Q: What does r²SCAN give for LaNi2P2(100) (space group I4/mmm) (4.0 Å thick film)?
A: The workfunction is 3.41 eV.

Q: What does RPBE give for hexagonal close-packed Pt(11-20) (5.5 Å thick film)?
A: The workfunction is 5.30 eV.
Experiment gives Pt (fcc, Fm-3m) a work function of 5.65 eV (298 K).

Q: What does rev-vdW-DF2 give for ScInN2(110) (space group P4/mmm) (4.6 Å thick film)?
A: The workfunction is 4.11 eV.

Q: What does r²SCAN give for CoNiGeSi(100) (space group P2_1) (13.7 Å thick film)?
A: The workfunction is 4.82 eV.

Task: estimate the PBEsol result for ZrWC(11-20) (space group P3m1) (4.7 Å thick film).
Answer: workfunction 3.40 eV

Q: What does PBE give for WGeSi(110) (space group I4mm) (9.2 Å thick film)?
A: The workfunction is 4.34 eV.

Task: estimate the PBEsol result for MnAu4(110) (space group I4/m) (4.5 Å thick film).
Answer: workfunction 5.10 eV

Q: What does LDA give for NaHg2(10-10) (space group P6/mmm) (9.0 Å thick film)?
A: The workfunction is 4.10 eV.

Task: estimate the r²SCAN result for the (110) surface of V2MnFe (space group P4/mmm) (8.0 Å film) (remark: doubtful).
Answer: workfunction 4.65 eV

Q: What does PBE give for LiZrTa(10-10) (space group P6_3/mmc) (4.1 Å thick film)?
A: The workfunction is 3.04 eV.

Task: estimate the r²SCAN result for a (001) slab of S phase (MgCuAl2) (14.1 Å thick film).
Answer: workfunction 4.37 eV

Task: estimate the PBE result for BaFe2S3(110) (space group Cmcm) (20.3 Å thick film) (remark: doubtful).
Answer: workfunction 3.40 eV